First-principles data

| crystal | symmetry | case | method | mean lattice thermal conductivity at 300 K by the Boltzmann equation in r2SCAN, with one element's mass changed [W/(m K)] | lattice thermal conductivity in its best direction at 300 K by the Boltzmann equation in r2SCAN, with one element's mass changed [W/(m K)] | lattice thermal conductivity in its worst direction at 300 K by the Boltzmann equation in r2SCAN, with one element's mass changed [W/(m K)] | ratio of the best direction's lattice thermal conductivity to the worst's at 300 K by the Boltzmann equation in r2SCAN, with one element's mass changed | mean lattice thermal conductivity with one isotope of each element at 300 K by the Boltzmann equation in r2SCAN, with one element's mass changed [W/(m K)] | mean width of the phonons, as a share of their frequency, at 300 K by the Boltzmann equation in r2SCAN, with one element's mass changed [%] |
|---|---|---|---|---|---|---|---|---|---|
| Na3TaNb2O6 | P-6m2 | temperature: 300, mass of: Ta, mass: 92.9 | Boltzmann equation in r2SCAN, with Ta's mass set to 92.9 | 28.34 | 39.47 | 6.08 | 6.49 | 28.35 | 0.92 |
| CaHfO3 | R-3 | temperature: 300, mass of: Ca, mass: 112.0 | Boltzmann equation in r2SCAN, with Ca's mass set to 112 | 9.79 | 10.60 | 8.17 | 1.30 | 9.89 | 1.87 |